Computed values

Crystal	Symmetry	Case	lab value	Functional	Remark	Result
monoclinic As2PtSi2	P21/c, no. 14	-	-	r²SCAN+rVV10	-	V/N 18.2 Å3/atom
Th2USb2As3	P4/nmm	-	-	r2SCAN	-	density ρ 9.12 g/cm3; energy above the lowest-energy combination of other phases 9 meV/atom; E_coh 5.04 eV/atom; density of states at the Fermi level 0.32 per eV per atom
hexagonal CuNiSi	P-62m, no. 189	-	-	r2SCAN	-	heat of formation -0.23 eV/atom
orthorhombic FeNi3O4	Cmmm, no. 65	transition: Néel	-	r²SCAN+U fit to orders, Monte Carlo	-	Néel temperature from energy mapping 311 K
Ba6V2W2O17	P63/mmc	-	-	r2SCAN	-	net magnetization 0.00 μ_B/atom
tetragonal Ba2NO3Ta	I4mm, no. 107	-	-	r²SCAN+rVV10	-	heat of formation -2.74 eV/atom
fluorite-type manganese(II) fluoride	-	-	MnF2 (rutile, P42/mnm): band gap 9.0 eV; MnF2 (tetragonal, P42/mnm): density 3980 kg/m³ (298 K)	HSE06+D3	-	calculated Eg (direct) 5.31 eV; density ρ 4.53 g/cm3
NaLi2Fe3O6	C2/m	-	-	r2SCAN	-	V/N 9.4 Å3/atom
CHf2S MAX phase	-	-	-	r2SCAN	-	density ρ 11.20 g/cm3; E_coh 7.31 eV/atom; density of states at the Fermi level 0.14 per eV per atom
orthorhombic P2S6Ti	Fdd2, no. 43	-	-	G0W0 from r²SCAN	-	calculated Eg,dir − Eg (G0W0, no excitonic effects) 0.02 eV
monoclinic Ac2Rb2S3Se	Pm, no. 6	-	-	derived from G0W0 with the Bethe-Salpeter equation (from r²SCAN)	-	calculated absolute difference between the optical band gap and 3.9 eV 0.00 eV
orthorhombic BrClGe	Pmn21, no. 31	-	-	rev-vdW-DF2	-	V/N 28.1 Å3/atom
triclinic Ag2F8V	P-1, no. 2	-	-	r²SCAN+U	-	density ρ 4.21 g/cm3; energy above the lowest-energy combination of other phases 60 meV/atom; density of states at the Fermi level 0.10 per eV per atom
monoclinic LiSn2Te3	C2/c, no. 15	-	-	r2SCAN	-	V/N 29.4 Å3/atom
CsRbLu2O4	P63/mmc	-	-	HSE06	-	calculated Eg (direct) 4.62 eV; density ρ 7.70 g/cm3; energy above the lowest-energy combination of other phases 7 meV/atom
trigonal MnPt3S6Tl2	P-3m1, no. 164	-	-	r2SCAN	-	net magnetization 0.00 μ_B/atom
triclinic CoF3LiO3S	P-1, no. 2	-	-	r²SCAN+U	the magnetic order is undecided	max. atomic moment 2.64 μB; saturation magnetization 0.31 T; energy change from FM to the most stable non-FM ordering 0.0 meV per magnetic atom
Y2MgCrO6	P21/c	-	-	PBE	-	density ρ 5.19 g/cm3; energy above the lowest-energy combination of other phases 26 meV/atom; E_coh 6.17 eV/atom; density of states at the Fermi level 0.59 per eV per atom
CsAg2P	I41/amd	-	-	HSE06	-	V/N 34.4 Å3/atom
trigonal BaHfLi2O8Si2	P312, no. 149	-	-	HSE06	-	calculated band-gap energy 3.99 eV
trigonal Ga2Se3Sn	P3m1, no. 156	-	-	r²SCAN+rVV10	-	V/N 27.0 Å3/atom
B2SeS2	P21/m	-	-	r²SCAN+rVV10	-	density ρ 2.50 g/cm3; energy above the lowest-energy combination of other phases 41 meV/atom; E_coh 4.64 eV/atom
monoclinic F12Li2Pd5	C2/m, no. 12	-	-	r2SCAN	-	heat of formation -1.75 eV/atom
monoclinic BiCaF7	P21, no. 4	-	-	r2SCAN	-	average discharge voltage to a 1.5 V cutoff vs. Li metal 3.96 V; specific capacity for lithium down to 1.5 V 351 mAh/g; volumetric change when discharged against lithium to a 1.5 V cut-off 8 %